Simulation summary

Crystal, Symmetry, System, Functional, Remark, Result
Pca21-phase HfO2 doped with 3.12% La and 3.12% Gd (cation-site basis) and containing 1.56% compensating O vacancies (O-site basis), -, "stress-free, one quasi-random Hf30LaGdO63 cell, uniform polarization reversal through the tetragonal structure", DFT (LDA), the same calculation in r2SCAN+rVV10 missed its lab check; the tetragonal structure is distorted; real films switch at far lower fields, "E_c,int from the path's maximum slope, forward direction 17.5 MV/cm; homogeneous-switching coercive field from the path's steepest slope, backward 12.3 MV/cm"
CH3CNHCH/Rh(111), -, -, rev-vdW-DF2, this method missed its lab check, "formation energy relative to CH4(g), NH3(g) and H2(g) 2.47 eV"
Mo(110) clean surface, -, "reaction TaCl5 → TaCl4* + Cl* (dissociative adsorption), 1.12 nm² cell", rev-vdW-DF2//r2SCAN+rVV10, not checked against measurements, "binding energy before reaction (negative if bound) -4.31 eV; reaction energy relative to the separated reactants, product at the best site found -5.06 eV"
a-InGaZnO4 at a low density of 4.75 g/cm³, -, "O atom (bonded to 1 In and 2 Zn; 3.60 Å from the defect) at an O vacancy holding one H (charge +1; as H on metal; the missing O was bonded to 2 In and 1 Ga; nearest metals Ga at 1.7 Å, In at 2.1 Å, Zn at 3.3 Å, In at 3.4 Å and In at 3.6 Å)", DFT (r2SCAN), "not checked against measurements; a learned potential made the glass; includes a lasting rearrangement of the glass; without the cell's charged background, about 0.2 eV higher per unit of positive charge; with the core hole its sign may differ", initial-state O 1s core-level binding energy shift relative to the O average in the defect-free film -0.67 eV; initial-state O 1s core-level shift (CLS) from the same atom's binding energy in the pristine structure -0.08 eV
monoclinic hafnium dioxide, #14, "H-O pair (H_i–O_i), in its lowest form at each charge", DFT (r2SCAN), not checked against measurements, "relaxation volume in charge state -1 with the Fermi level at the valence band maximum 6.2 Å^3; relaxation volume (charge state -1, electron reservoir at the CBM) 5.4 Å^3; biaxial strain coefficient of the formation energy ((001) plane, tensile strain positive) in charge state -1, Fermi energy at the valence-band maximum -11 meV/%; formation energy change per unit tensile strain under [100] uniaxial stress, q = -1, E_F at the valence band maximum -17 meV/%"
non-crystalline In-Zn oxide of metal composition In:Zn = 1:5, -, "O atom (bonded to 2 In and 2 Zn; 2.72 Å from the defect) at an O vacancy holding one H (charge +1; as H on metal; the missing O was bonded to 3 In; nearest metals In at 2.1 Å, In at 2.2 Å, In at 2.9 Å, In at 3.5 Å and Zn at 3.6 Å)", HSE06 on r2SCAN geometries, such values missed their lab check; a learned potential made the glass, ¹⁷O quadrupole coupling constant (C_Q) -3.89 MHz
amorphous In-Ga-Zn oxide (In:Ga:Zn = 3:1:2), -, "In atom (bonded to 5 O; 3.76 Å from the defect) at interstitial H (charge +1; as a hydroxyl; nearest metals In at 2.6 Å, In at 2.6 Å, In at 2.7 Å, In at 3.1 Å and In at 3.3 Å)", DFT (r2SCAN), "such values missed their lab check, which had only other elements; a learned potential made the glass; the sign means little, as η is near 1", ¹¹⁵In quadrupolar coupling constant C_Q 115 MHz; asymmetry parameter of the nuclear quadrupole interaction 1
InN (indium(III) nitride), -, "As on the In site (AsIn), charge +2, no free-carrier scattering, 1e20 defects/cm³", r2SCAN + T-matrix and Boltzmann transport, this method missed its lab check on dopants that give free carriers; the defect's scattering is probably a little low, mean phonon-defect scattering rate τ⁻¹ at 0.5 THz from the force-constant perturbation V_K alone 0.0089 ns⁻¹; mean phonon-defect scattering rate τ⁻¹ at 1 THz from the force-constant perturbation V_K alone 0.15 ns⁻¹; mean phonon-defect scattering rate τ⁻¹ at 1.5 THz from the force-constant perturbation V_K alone 0.91 ns⁻¹; mean phonon-defect scattering rate τ⁻¹ at 2 THz from the force-constant perturbation V_K alone 3.9 ns⁻¹; mean phonon-defect scattering rate τ⁻¹ at 3 THz from the force-constant perturbation V_K alone 38 ns⁻¹; mean phonon-defect scattering rate τ⁻¹ at 4 THz from the force-constant perturbation V_K alone 51 ns⁻¹